Co5Ag2 [C2/m] / EAM (force field) / atomic volume 13.1 Å3/atom
WMo5 [P2/m] / PET-OMat-S (machine-learned potential) / atomic volume 15.9 Å3/atom
Cd3ZnTe3Se [R3m] / GGA-PBEsol / atomic volume 31.4 Å3/atom
ordered SrZr0.5Ti0.5O3 [I4/m] / AM05 / atomic volume 12.8 Å3/atom